formula	system	theory	remark	stable charge state q at E_F = E_V (amorphous Si3N4) [e]	q at E_F = E_CBM of amorphous Si3N4 [e]
interstitial-type Si defect near the boundary of a SiO2 layer on Si3N4	2.3 Å into amorphous Si3N4 from interface 1, bonded to 2 N at charge +2 and to 1 N + 3 Si at charge -2	TASK	one site in one model; shallow levels aren't counted; includes a wider rearrangement of the stack; its rebonding leaves an atom further out short of a bond; the defect moves or rebonds away from this site	2	-2
interstitial H near the interface of amorphous Al2O3 on amorphous Si3N4	2.3 Å into the amorphous Si3N4 from interface 2, bonded to 1 N at charge +1, bonded to 1 Al + 1 Si at charge -1	HISS	one site in one model; shallow levels aren't counted; its depth differs with its charge	1	-1